Relaxed structures from a DFT study of Cu substituting for Si at the coincidence interface of B20 CoSi(001) with Ti-terminated TiN(111)

They can include metastable forms and reference structures, such as a clean host or a free molecule. Learned potentials proposed many of the starting structures, and made any amorphous part.

A periodic cell (Co72CuN45Si71Ti60), relaxed in r2SCAN with the first 54 atoms held:
249
Lattice="8.7644 0 0 -4.3822 13.1466 0 -0.7296 0.1152 23.0593" pbc="T T T"
N 1.45 0.997 18.618
N 7.294 0.954 18.637
N 2.917 3.534 18.581
N 0.014 3.611 18.566
N 5.823 3.569 18.634
N -1.472 6.168 18.585
N 1.44 6.208 18.599
N 4.365 6.162 18.616
N 4.38 0.949 18.683
N -2.945 8.817 18.679
N -0.006 8.824 18.674
N 2.901 8.774 18.662
N -1.475 11.44 18.699
N -4.361 11.509 18.673
N 1.457 11.472 18.734
Ti 2.895 5.268 19.647
Ti -1.435 2.768 19.661
Ti -1.472 7.897 19.737
Ti 2.973 10.552 19.706
Ti 0.004 0.122 19.779
Ti 2.877 0.099 19.753
Ti 4.371 2.693 19.843
Ti 1.453 2.789 19.82
Ti 5.835 5.296 19.815
Ti -0.015 5.352 19.8
Ti 4.337 7.865 19.83
Ti -2.953 10.542 19.849
Ti 1.444 7.903 19.906
Ti -0.01 10.596 19.942
Ti 1.472 13.241 19.915
Co -0.924 4.048 21.729
Co 3.558 4.154 21.725
Si 2.731 1.835 21.796
Si -1.687 6.347 21.818
Si 2.69 6.474 21.803
Si 6.923 1.785 21.872
Co -0.784 8.612 21.863
Co 3.519 8.699 21.856
Co -0.718 12.825 21.891
Co 3.406 12.785 21.879
Si -1.666 10.73 22
Si 2.469 10.727 22.034
Si 1.313 4.169 22.196
Si -3.056 12.839 22.184
Si 5.69 4.057 22.405
Si -3.041 8.518 22.393
Co 0.435 1.923 22.494
Co 0.453 6.366 22.608
Co 4.849 6.366 22.59
Si 1.326 8.508 22.609
Co 4.795 1.92 22.721
Co -3.926 10.729 22.677
Si 1.307 12.811 22.71
Co 0.402 10.696 22.89
Co -1.034 5.253 0.846
Co 3.329 5.259 0.805
Co 3.306 0.834 0.852
Co 7.756 0.874 0.943
Si -0.132 3.101 0.879
Si 4.186 3.123 0.888
Si 4.245 7.512 0.937
Si -0.16 7.493 0.952
Co -1.064 9.609 0.975
Co 3.347 9.645 1.016
Si 4.249 11.864 1.023
Si -0.199 11.881 1.054
Si 1.204 0.908 1.695
Si 1.21 5.284 1.677
Si 5.585 5.293 1.669
Si 5.567 0.921 1.778
Co 2.077 3.042 1.761
Co 6.479 3.053 1.779
Co -2.302 7.433 1.812
Co 2.089 7.427 1.818
Si -3.182 9.678 1.775
Si 1.2 9.663 1.867
Co -2.312 11.816 1.873
Co 2.087 11.823 1.907
Co -0.115 3.977 3.035
Co 4.263 3.982 3.025
Si 3.371 1.738 3.118
Si 7.771 1.744 3.14
Si -0.983 6.105 3.109
Si 3.393 6.107 3.106
Co -0.126 8.337 3.121
Co 4.266 8.351 3.111
Co -0.13 12.753 3.141
Co 4.266 12.755 3.134
Si -1.001 10.496 3.199
Si 3.399 10.505 3.214
Si 2.016 3.921 3.898
Si 6.403 3.927 3.906
Co 1.14 1.762 3.984
Co 5.52 1.782 3.995
Co 1.148 6.154 4.001
Co 5.528 6.166 3.966
Si -2.358 8.305 3.966
Si 2.027 8.293 3.981
Si -2.377 12.686 3.994
Si 2.009 12.691 4.011
Co -3.234 10.548 4.058
Co 1.139 10.55 4.067
Co -1.044 5.239 5.248
Co 3.337 5.241 5.241
Co 3.321 0.858 5.282
Co 7.713 0.86 5.29
Si -0.175 3.1 5.303
Si 4.199 3.099 5.284
Si -0.166 7.476 5.349
Si 4.215 7.482 5.34
Co -1.054 9.628 5.329
Co 3.333 9.626 5.33
Si -0.186 11.869 5.397
Si 4.205 11.868 5.389
Co 2.051 3.009 6.042
Co 6.456 3.023 6.141
Si 5.596 5.303 6.082
Si 1.177 0.91 6.176
Si 5.561 0.908 6.156
Si 1.21 5.24 6.172
Co 2.066 7.443 6.2
Co -2.312 7.452 6.193
Si -3.182 9.688 6.203
Si 1.199 9.691 6.201
Co -2.323 11.814 6.267
Co 2.065 11.821 6.259
Co -0.217 3.952 7.425
Co 4.345 3.986 7.376
Si 3.307 1.805 7.543
Si -0.994 6.115 7.517
Si 3.349 6.077 7.479
Co -0.124 8.384 7.476
Co 4.271 8.37 7.487
Co 4.238 12.741 7.522
Co -0.124 12.771 7.516
Si 7.757 1.725 7.592
Si -1.002 10.518 7.634
Si 3.39 10.514 7.628
Cu 2.017 3.945 8.211
Si 6.436 3.936 8.271
Co 5.538 6.172 8.282
Co 1.083 6.272 8.348
Co 1.071 1.724 8.442
Co 5.544 1.782 8.352
Si -2.332 8.293 8.366
Si 2.025 8.321 8.356
Si -2.407 12.686 8.407
Si 2.033 12.705 8.417
Co -3.254 10.546 8.5
Co 1.143 10.554 8.454
Co 3.318 0.858 9.646
Si 4.197 3.138 9.625
Co 3.393 5.284 9.558
Co -1.002 5.207 9.682
Si 4.25 7.419 9.763
Co -1.003 9.556 9.775
Co 3.367 9.551 9.759
Co 7.718 0.835 9.871
Si -0.169 11.87 9.948
Si -0.123 3.08 9.995
Si -0.117 7.409 10.006
Si 4.22 11.746 10.172
Si 1.281 5.147 10.283
Si 5.442 5.193 10.316
Si 5.437 0.994 10.48
Co 2.202 3.081 10.534
Co 6.336 3.125 10.476
Co -2.319 7.23 10.516
Co 2.13 7.305 10.523
Si 1.229 9.581 10.546
Si 1.251 0.934 10.562
Si -3.16 9.452 10.559
Co -2.296 11.765 10.638
Co 1.979 11.873 10.632
Ti 4.398 2.699 12.437
Ti 2.899 5.347 12.432
Ti 2.917 0.091 12.509
Ti -0.016 5.405 12.471
Ti 4.367 8.035 12.461
Ti -1.5 8.067 12.534
Ti -0.008 10.636 12.545
Ti -4.388 13.142 12.541
Ti 1.44 2.683 12.604
Ti 7.319 2.666 12.562
Ti 1.447 8.037 12.632
Ti 2.907 10.58 12.565
Ti 5.906 5.384 12.654
Ti -2.943 10.662 12.711
Ti 1.495 13.166 12.691
N 4.385 4.464 13.62
N -0.01 1.787 13.733
N 2.933 1.834 13.677
N 5.844 1.835 13.714
N -1.432 4.428 13.669
N 1.452 4.49 13.657
N -0.024 7.113 13.686
N 2.92 7.108 13.688
N 5.828 7.158 13.701
N -1.475 9.769 13.744
N -0.012 12.366 13.723
N 4.361 9.723 13.763
N 1.452 9.766 13.781
N 2.933 12.317 13.791
N -2.92 12.396 13.775
Ti 1.458 0.959 14.932
Ti 4.372 0.966 14.94
Ti -0.015 3.607 14.91
Ti 2.944 3.603 14.856
Ti 5.832 3.57 14.882
Ti -1.464 6.213 14.897
Ti 1.46 6.209 14.868
Ti 4.361 6.21 14.872
Ti -2.934 8.844 14.946
Ti 2.918 8.839 14.945
Ti -0.023 8.859 14.942
Ti 7.316 0.95 14.951
Ti -1.441 11.491 14.961
Ti 1.44 11.461 14.965
Ti 4.361 11.485 14.995
N 4.377 2.709 16.147
N -0.006 5.348 16.142
N 2.917 5.34 16.126
N 5.83 5.341 16.142
N 1.468 2.717 16.15
N 7.294 2.71 16.152
N -1.474 7.964 16.182
N 1.444 7.971 16.186
N 4.371 7.961 16.176
N -2.923 10.592 16.222
N -0.011 10.59 16.227
N 2.91 10.581 16.216
N -4.385 13.225 16.201
N -1.453 13.221 16.198
N 1.445 13.218 16.211
Ti 0.009 1.828 17.403
Ti 2.918 1.833 17.415
Ti 5.826 1.819 17.418
Ti 1.443 4.445 17.353
Ti 4.393 4.444 17.397
Ti -1.48 4.471 17.399
Ti -0.003 7.085 17.414
Ti 2.906 7.091 17.417
Ti 5.818 7.079 17.424
Ti -2.931 12.33 17.431
Ti -1.467 9.726 17.485
Ti 1.437 9.72 17.485
Ti 4.375 9.71 17.47
Ti 0.006 12.332 17.506
Ti 2.906 12.359 17.472

A slab (Co72CuN45Si71Ti60, net moment 9.2 μB), relaxed in r2SCAN with the first 54 atoms held:
249
Lattice="8.7644 0 0 -4.3822 13.1466 0 0 0 34.04" pbc="T T F"
N 2.917 3.534 12.516
N 0.014 3.611 12.501
N -1.472 6.168 12.519
N 1.44 6.208 12.533
N 4.38 0.949 12.618
N 1.45 0.997 12.553
N 7.294 0.954 12.572
N 5.823 3.569 12.569
N 4.365 6.162 12.551
N -0.006 8.824 12.609
N 2.901 8.774 12.597
N 5.819 8.817 12.614
N -1.475 11.44 12.634
N 4.403 11.509 12.608
N 1.457 11.472 12.668
Ti 7.329 2.768 13.596
Ti 2.895 5.268 13.582
Ti 2.973 10.552 13.641
Ti 0.004 0.122 13.714
Ti 2.877 0.099 13.688
Ti -0.015 5.352 13.735
Ti -1.472 7.897 13.672
Ti 5.854 0.094 13.85
Ti 4.371 2.693 13.777
Ti 1.453 2.789 13.754
Ti 5.835 5.296 13.75
Ti 1.444 7.903 13.841
Ti 4.337 7.865 13.765
Ti -2.953 10.542 13.784
Ti -0.01 10.596 13.877
Si 2.731 1.835 15.731
Co -0.924 4.048 15.664
Co 3.558 4.154 15.66
Si 2.69 6.474 15.738
Si 6.923 1.785 15.807
Si -1.687 6.347 15.753
Co -0.784 8.612 15.798
Co 3.519 8.699 15.791
Co -0.718 12.825 15.825
Co 3.406 12.785 15.813
Si -1.666 10.73 15.935
Si 2.469 10.727 15.968
Si 1.313 4.169 16.13
Si -3.056 12.839 16.119
Si 5.69 4.057 16.34
Si 5.723 8.518 16.328
Co 0.435 1.923 16.429
Co 0.453 6.366 16.543
Co 4.849 6.366 16.525
Si 1.326 8.508 16.544
Co 4.838 10.729 16.612
Si 1.307 12.811 16.645
Co 4.795 1.92 16.656
Co 0.402 10.696 16.824
Ti -0.01 0.081 6.525
Ti 2.912 0.08 6.527
Ti 5.834 0.082 6.527
Ti 1.451 2.716 6.506
Ti 4.373 2.715 6.508
Ti 7.296 2.717 6.51
Ti -0.01 5.357 6.502
Ti 2.911 5.357 6.504
Ti 5.835 5.36 6.505
Ti -1.471 7.991 6.52
Ti 1.449 7.992 6.52
Ti 4.374 7.991 6.52
Ti -2.931 10.608 6.531
Ti -0.01 10.607 6.534
Ti 2.913 10.61 6.536
N -0.01 1.831 7.635
N 2.916 1.831 7.636
N 5.833 1.831 7.638
N -1.473 4.468 7.623
N 1.453 4.469 7.624
N 4.373 4.469 7.624
N -0.011 7.105 7.639
N 2.912 7.104 7.637
N 5.833 7.106 7.642
N -1.47 9.73 7.661
N 1.451 9.73 7.662
N 4.371 9.729 7.66
N 2.91 12.35 7.658
N -2.928 12.35 7.658
N -0.009 12.35 7.66
Ti -0.012 3.582 8.833
Ti 2.917 3.58 8.838
Ti 5.832 3.575 8.835
Ti -1.471 6.214 8.845
Ti 1.453 6.214 8.834
Ti 4.37 6.211 8.841
Ti 4.373 0.946 8.862
Ti 7.293 0.949 8.858
Ti 1.454 0.953 8.853
Ti -2.93 8.847 8.875
Ti -0.011 8.845 8.874
Ti 2.909 8.843 8.872
Ti -1.464 11.472 8.885
Ti 1.45 11.469 8.883
Ti 4.373 11.471 8.874
N -0.009 0.074 10.124
N 2.921 0.064 10.126
N 5.829 0.068 10.136
N 1.457 2.704 10.092
N 4.378 2.697 10.097
N 7.291 2.704 10.094
N -0.01 5.345 10.091
N 2.914 5.334 10.084
N 5.83 5.337 10.091
N -1.475 7.966 10.121
N 1.448 7.971 10.124
N 4.372 7.966 10.118
N -2.929 10.59 10.139
N 2.908 10.589 10.141
N -0.009 10.589 10.151
Ti 0.006 1.829 11.339
Ti 1.438 4.448 11.306
Ti 4.392 4.443 11.346
Ti -1.482 4.471 11.341
Ti 2.917 1.825 11.356
Ti 5.827 1.812 11.358
Ti -0.004 7.092 11.363
Ti 2.906 7.094 11.361
Ti 5.819 7.078 11.368
Ti -1.464 9.723 11.417
Ti 1.437 9.722 11.421
Ti 4.372 9.714 11.395
Ti -2.937 12.325 11.366
Ti 0.008 12.326 11.438
Ti 2.908 12.355 11.401
Co 2.555 0.953 17.848
Co -1.78 5.375 17.844
Co 2.596 5.376 17.804
Co 7.023 0.998 17.943
Si -0.873 3.224 17.878
Si 3.458 3.243 17.884
Si -0.893 7.612 17.943
Si 3.508 7.626 17.925
Co -1.811 9.734 17.968
Co 2.61 9.758 18.01
Si -0.928 12.002 18.043
Si 3.506 11.985 18.012
Si 0.464 1.041 18.707
Si 0.477 5.403 18.675
Si 4.845 5.406 18.677
Si 4.836 1.047 18.779
Co 1.349 3.159 18.758
Co 5.744 3.175 18.786
Co 1.366 7.537 18.814
Co 5.73 7.534 18.806
Si 4.84 9.788 18.768
Si 0.465 9.781 18.861
Co -3.049 11.917 18.88
Co 1.348 11.951 18.898
Co -0.836 4.102 20.041
Co 3.528 4.096 20.038
Si 2.646 1.867 20.123
Si 7.053 1.873 20.137
Si -1.718 6.22 20.122
Si 2.67 6.218 20.116
Co -0.864 8.45 20.114
Co 3.547 8.465 20.106
Co -0.875 12.882 20.122
Co 3.555 12.872 20.127
Si -1.732 10.605 20.201
Si 2.663 10.631 20.182
Si 1.297 4.049 20.923
Si 5.68 4.052 20.924
Co 0.423 1.92 21.003
Co 4.799 1.922 21.004
Co 0.425 6.271 20.991
Co 4.803 6.269 20.991
Si 1.281 8.398 20.971
Si 5.676 8.403 20.981
Si -3.106 12.816 21.001
Si 1.275 12.824 20.993
Co 0.404 10.659 21.058
Co 4.779 10.663 21.053
Co 2.608 9.694 22.238
Co 2.603 1.002 22.289
Co 6.99 1 22.283
Si -0.89 3.238 22.323
Si 3.484 3.231 22.321
Co -1.763 5.359 22.272
Co 2.615 5.356 22.273
Co -1.803 9.727 22.328
Si -0.88 7.6 22.351
Si 3.505 7.582 22.358
Si -0.916 11.995 22.364
Si 3.449 11.958 22.417
Si 0.479 1.055 23.146
Si 0.484 5.418 23.142
Si 4.868 5.407 23.14
Si 4.841 1.043 23.154
Co 1.352 3.185 23.199
Co 5.727 3.175 23.191
Co 5.748 7.543 23.229
Co 1.362 7.559 23.221
Si 0.532 9.83 23.22
Si 4.801 9.807 23.231
Co -3.049 11.943 23.227
Co 1.283 12.009 23.167
Co -0.824 4.102 24.474
Co 3.556 4.1 24.472
Co 3.586 8.389 24.526
Co -0.819 8.486 24.489
Co -0.85 12.877 24.501
Co 3.567 12.941 24.476
Si 2.657 1.865 24.56
Si 7.034 1.879 24.556
Si -1.703 6.232 24.555
Si 2.668 6.227 24.56
Si -1.742 10.613 24.576
Cu 2.646 10.624 24.568
Si 1.318 12.748 25.347
Co 0.415 1.901 25.382
Co 4.793 1.884 25.378
Si 1.298 4.044 25.364
Si 5.681 4.029 25.364
Co 4.815 6.245 25.383
Co 0.428 6.278 25.369
Si 5.699 8.403 25.397
Si 1.352 8.485 25.372
Co 4.88 10.611 25.439
Co 0.322 10.66 25.429
Si -3.095 12.8 25.382
Co 7.034 0.952 26.645
Co -1.713 5.318 26.65
Co 2.646 0.958 26.662
Co 2.671 5.316 26.656
Co -1.709 9.693 26.708
Co 2.704 9.671 26.79
Si 3.486 11.916 26.778
Si -0.848 3.183 26.927
Si 3.534 3.178 26.929
Si 3.553 7.534 26.946
Si -0.83 7.552 26.926
Si -0.879 11.967 26.929
Si 4.897 0.942 27.527
Si 0.496 0.959 27.537
Co 1.339 3.129 27.493
Co 5.724 3.115 27.492
Si 0.523 5.33 27.533
Si 4.911 5.313 27.546
Co 1.352 7.491 27.495
Co 5.749 7.473 27.516
Co -3.075 11.896 27.524
Co 1.324 11.886 27.504
Si 0.536 9.69 27.56
Si 4.924 9.674 27.58

A slab (Co72CuN45Si71Ti60, net moment 9.5 μB), relaxed in r2SCAN with the first 54 atoms held:
249
Lattice="8.7644 0 0 -4.3822 13.1466 0 0 0 34.04" pbc="T T F"
N 2.917 3.534 12.516
N 0.014 3.611 12.501
N -1.472 6.168 12.519
N 1.44 6.208 12.533
N 4.38 0.949 12.618
N 1.45 0.997 12.553
N 7.294 0.954 12.572
N 5.823 3.569 12.569
N 4.365 6.162 12.551
N -0.006 8.824 12.609
N 2.901 8.774 12.597
N 5.819 8.817 12.614
N -1.475 11.44 12.634
N 4.403 11.509 12.608
N 1.457 11.472 12.668
Ti 7.329 2.768 13.596
Ti 2.895 5.268 13.582
Ti 2.973 10.552 13.641
Ti 0.004 0.122 13.714
Ti 2.877 0.099 13.688
Ti -0.015 5.352 13.735
Ti -1.472 7.897 13.672
Ti 5.854 0.094 13.85
Ti 4.371 2.693 13.777
Ti 1.453 2.789 13.754
Ti 5.835 5.296 13.75
Ti 1.444 7.903 13.841
Ti 4.337 7.865 13.765
Ti -2.953 10.542 13.784
Ti -0.01 10.596 13.877
Si 2.731 1.835 15.731
Co -0.924 4.048 15.664
Co 3.558 4.154 15.66
Si 2.69 6.474 15.738
Si 6.923 1.785 15.807
Si -1.687 6.347 15.753
Co -0.784 8.612 15.798
Co 3.519 8.699 15.791
Co -0.718 12.825 15.825
Co 3.406 12.785 15.813
Si -1.666 10.73 15.935
Si 2.469 10.727 15.968
Si 1.313 4.169 16.13
Si -3.056 12.839 16.119
Si 5.69 4.057 16.34
Si 5.723 8.518 16.328
Co 0.435 1.923 16.429
Co 0.453 6.366 16.543
Co 4.849 6.366 16.525
Si 1.326 8.508 16.544
Co 4.838 10.729 16.612
Si 1.307 12.811 16.645
Co 4.795 1.92 16.656
Co 0.402 10.696 16.824
Ti -0.01 0.081 6.525
Ti 2.912 0.08 6.527
Ti 5.834 0.082 6.527
Ti 1.451 2.716 6.506
Ti 4.373 2.715 6.508
Ti 7.296 2.717 6.51
Ti -0.01 5.357 6.502
Ti 2.911 5.357 6.504
Ti 5.835 5.36 6.505
Ti -1.471 7.991 6.52
Ti 1.449 7.992 6.52
Ti 4.374 7.991 6.521
Ti -2.931 10.608 6.531
Ti -0.011 10.608 6.534
Ti 2.912 10.61 6.536
N -0.01 1.831 7.635
N 2.916 1.831 7.636
N 5.833 1.831 7.638
N -1.472 4.468 7.623
N 1.453 4.468 7.624
N 4.373 4.469 7.624
N -0.011 7.105 7.639
N 2.912 7.104 7.637
N 5.833 7.106 7.642
N -1.47 9.73 7.661
N 1.451 9.73 7.662
N 4.371 9.729 7.66
N 2.91 12.35 7.658
N -2.928 12.35 7.658
N -0.009 12.35 7.66
Ti -0.012 3.582 8.833
Ti 2.917 3.58 8.838
Ti 5.832 3.575 8.835
Ti -1.471 6.214 8.845
Ti 1.453 6.214 8.834
Ti 4.37 6.211 8.841
Ti 4.373 0.946 8.862
Ti 7.293 0.949 8.858
Ti 1.454 0.953 8.853
Ti -2.93 8.847 8.875
Ti -0.011 8.845 8.874
Ti 2.909 8.843 8.872
Ti -1.464 11.472 8.884
Ti 1.45 11.469 8.883
Ti 4.373 11.471 8.874
N -0.009 0.074 10.124
N 2.921 0.064 10.126
N 5.829 0.068 10.136
N 1.457 2.704 10.092
N 4.378 2.697 10.097
N 7.291 2.704 10.094
N -0.01 5.345 10.091
N 2.914 5.334 10.084
N 5.83 5.337 10.091
N -1.475 7.966 10.121
N 1.448 7.971 10.124
N 4.372 7.966 10.118
N -2.929 10.59 10.139
N 2.908 10.589 10.141
N -0.009 10.589 10.151
Ti 0.006 1.829 11.339
Ti 1.438 4.448 11.306
Ti 4.392 4.443 11.346
Ti -1.482 4.471 11.341
Ti 2.917 1.825 11.356
Ti 5.827 1.812 11.358
Ti -0.004 7.092 11.363
Ti 2.906 7.094 11.361
Ti 5.819 7.078 11.368
Ti -1.464 9.723 11.417
Ti 1.437 9.722 11.421
Ti 4.372 9.714 11.395
Ti -2.937 12.325 11.366
Ti 0.008 12.326 11.438
Ti 2.908 12.355 11.401
Co 2.559 0.959 17.848
Co -1.783 5.373 17.844
Co 2.593 5.375 17.805
Co 7.019 0.999 17.944
Si -0.874 3.223 17.881
Si 3.455 3.243 17.885
Si -0.892 7.61 17.941
Si 3.506 7.626 17.928
Co -1.811 9.732 17.965
Co 2.615 9.761 18.01
Si -0.923 12.006 18.04
Si 3.509 11.986 18.012
Si 0.465 1.04 18.706
Si 0.473 5.402 18.677
Si 4.841 5.404 18.678
Si 4.836 1.048 18.782
Co 1.345 3.16 18.762
Co 5.74 3.175 18.79
Co 1.358 7.537 18.811
Co 5.729 7.532 18.799
Si 4.841 9.792 18.773
Si 0.468 9.78 18.857
Co -3.042 11.931 18.858
Co 1.355 11.948 18.903
Co -0.842 4.1 20.048
Co 3.523 4.098 20.041
Si 2.645 1.87 20.129
Si 7.047 1.875 20.146
Si -1.724 6.219 20.118
Si 2.663 6.22 20.114
Co -0.864 8.449 20.106
Co 3.535 8.456 20.104
Co -0.869 12.884 20.123
Co 3.544 12.881 20.125
Si -1.734 10.612 20.183
Si 2.668 10.622 20.195
Si 1.29 4.046 20.928
Si 5.668 4.048 20.931
Co 0.422 1.917 21.009
Co 4.794 1.92 21.012
Co 0.418 6.273 20.993
Co 4.794 6.269 20.993
Si 1.292 8.407 20.97
Si 5.67 8.408 20.961
Co 0.408 10.667 21.045
Co 4.799 10.666 21.033
Si -3.1 12.821 20.983
Si 1.28 12.825 20.998
Co 2.604 0.998 22.291
Co 6.981 1.001 22.296
Si -0.905 3.23 22.325
Si 3.482 3.232 22.34
Co 2.606 5.354 22.276
Co 6.973 5.36 22.268
Si -0.906 7.592 22.338
Si 3.48 7.591 22.338
Co -1.787 9.736 22.301
Co 2.598 9.736 22.303
Si -0.91 11.995 22.355
Si 3.477 11.995 22.353
Si 0.471 5.417 23.14
Si 0.468 1.045 23.158
Si 4.849 1.049 23.169
Co 1.346 3.193 23.202
Co 5.723 3.177 23.218
Si 4.848 5.409 23.155
Co 1.334 7.553 23.205
Co 5.713 7.553 23.206
Si 0.463 9.793 23.165
Si 4.845 9.793 23.16
Co -3.048 11.941 23.215
Co 1.333 11.946 23.217
Co -0.856 4.128 24.435
Co 3.544 4.106 24.498
Si 2.637 6.232 24.549
Co -0.855 8.486 24.479
Co 3.527 8.485 24.476
Co -0.843 12.872 24.484
Co 3.532 12.864 24.477
Si 2.648 1.862 24.554
Si 7.046 1.884 24.605
Si -1.75 6.244 24.551
Si -1.74 10.627 24.555
Si 2.641 10.626 24.559
Co 0.442 1.852 25.341
Co 4.774 1.893 25.402
Si 1.221 4.025 25.401
Si 5.707 4.034 25.422
Co 0.383 6.282 25.364
Co 4.764 6.281 25.378
Si 1.272 8.422 25.365
Si 5.651 8.427 25.367
Co 0.389 10.646 25.375
Co 4.776 10.652 25.372
Si -3.105 12.807 25.366
Si 1.272 12.799 25.372
Co 2.611 5.351 26.646
Co 2.632 0.946 26.659
Co 6.996 0.888 26.664
Co -1.777 5.455 26.672
Co -1.754 9.73 26.651
Co 2.632 9.717 26.65
Cu -0.905 3.223 26.862
Si 3.474 3.208 26.889
Si -0.881 7.606 26.925
Si 3.495 7.575 26.918
Si 3.505 11.932 26.924
Si -0.877 11.955 26.922
Si 0.454 0.977 27.497
Co 1.365 3.127 27.546
Si 0.445 5.328 27.523
Co 1.305 7.507 27.48
Co 5.676 7.552 27.5
Si 0.488 9.71 27.54
Si 4.865 9.739 27.541
Co -3.072 11.906 27.492
Co 1.308 11.868 27.495
Si 4.859 0.917 27.563
Co 5.58 3.138 27.562
Si 4.855 5.372 27.552
